A neutral Gd vacancy in Gd2Si2O7 in Pnma (Gd-rich) was studied in r2SCAN meta-GGA, where its unrelaxed formation energy equals 17.01 eV and its change of net moment equals 4 μB. Within r2SCAN with HSE06 band edges, the point defect O<sub>i</sub> in δ′-SrSiO<sub>3</sub> (remark: further charges may be stable) is found to have a unpaired electrons (charge 0) of 0.00, a unpaired electrons (charge -1) of 1 and a unpaired electrons (charge -2) of 0.00. the Sc<sub>2</sub>RuInC (110) surface in P4/mmm (half a layer of Sc termination above RuInC) was studied in r2SCAN meta-GGA, where its work function equals 2.60 eV. Within r2SCAN meta-GGA, a (10-10) slab of LaScCu2Si2 (lanthanum scandium copper silicide) in P-3m1 (top layer a half-occupied layer of LaSc, then CuSi) is found to have a tensile surface stress averaged over directions of 0.5 N/m. The Ga<sub>Ti</sub>-Ga<sub>Ti</sub> complex in rutile TiO<sub>2</sub> was studied in HSE06 hybrid DFT (remark: sensitive to the host's soft mode; Ga_Ti–Ga_Ti can rearrange into a lower defect), where its metastable transition level above valence band (0/-1) equals 0.46 eV, its metastable transition level below conduction band (0/-1) equals 2.93 eV, its metastable transition level above valence band (-1/-2) equals 0.28 eV and its metastable transition level below conduction band (-1/-2) equals 3.10 eV. Within r2SCAN meta-GGA, the V<sub>2</sub>Fe<sub>3</sub>Ge<sub>2</sub> (01-12) surface in R3m (half a layer of Fe termination above 2 V) is found to have a work function of 4.05 eV. SnSeS in P6<sub>3</sub>mc was studied in r2SCAN+rVV10, where its volume equals 24.8 Å³/atom. The N<sub>O</sub>-V<sub>Al</sub> complex in θ-Al<sub>2</sub>O<sub>3</sub> was studied in r2SCAN meta-GGA (remark: N_O–v_Al(+4) may not be converged; N_O–v_Al can rearrange into a lower defect), where its transition level above valence band (+4/+3) equals -0.47 eV. A dilute Ge solute in Mg2CoRh5B2 in P4/mbm was studied in r2SCAN meta-GGA (remark: it replaces Co), where its heat of solution at saturation equals -0.30 eV and its change of volume equals 1.1 Å³ per solute atom. YBiTe<sub>3</sub> in R3m was studied in r2SCAN+rVV10, where its layer spacing in the crystal equals 10.45 Å and its shortest contact between layers equals 3.95 Å. Vanadium incorporated on the magnesium sublattice in wurtzite-derived Mg<sub>2</sub>SbN<sub>3</sub> was studied in r2SCAN with HSE06 band edges (remark: further charges may be stable), where its emission width at 300 K (hole capture at charge +1) equals 0.49 eV. Within r2SCAN with HSE06 band edges, the point defect Sb<sub>Si</sub> in sinoite (Si<sub>2</sub>ON<sub>2</sub>) (remark: further charges may be stable) is found to have a zero phonon line (electron capture at charge 0) of 3.04 eV, a relaxation energy (electron capture at charge 0) of 1.21 eV, a mean phonon energy (electron capture at charge 0) of 79 meV, a lower bound on the Huang Rhys factor (electron capture at charge 0) of 15.3, a classical barrier to nonradiative capture (electron capture at charge 0) of 0.70 eV and an emission peak if radiative (electron capture at charge 0) of 1.83 eV. Within HSE06 hybrid DFT, the K<sub>3</sub>La(AsO<sub>4</sub>)<sub>2</sub> (10-1) surface in P2<sub>1</sub> (O termination above KO<sub>2</sub>, from the bulk band edges) is found to have an electron affinity of 0.94 eV. Within r2SCAN meta-GGA, Cu at infinite dilution in Y<sub>5</sub>Sn<sub>3</sub> in P6<sub>3</sub>/mcm (remark: it replaces Sn; with a chemical potential of -2.31 eV for the replaced atom) is found to have a heat of solution from its element of 0.14 eV. Within r2SCAN meta-GGA, the InO (100) surface in I4/mmm (InO termination above InO) is found to have a surface energy of 0.77 J/m2. Within HSE06 hybrid DFT, the B<sub>Al</sub>-Mg<sub>Al</sub> complex in AlN (remark: shallow levels aren't counted) is found to have a highest stable charge of 1 e and a lowest stable charge of -1 e.